Simulation summary

Calculations on Sr2Au4Ge3As (P-4m2) with HSE06 yield a density of states within about 0.4 eV of the Fermi energy of 0.329 states/eV per atom.